First-principles data

According to PET-OMat-S (machine-learned potential), Ta2KCs3Cl12 in P-4m2 has a formation energy of -1.85 eV per atom.